Sr-Ca-Bi compound Sr₂CaBi₂ (Ibam) by r2SCAN+rVV10 => splitting of the top two valence bands 0.01 eV
Nd(OH)₂Cl (P2₁/m) by r²SCAN => splitting of the top two valence bands 0.05 eV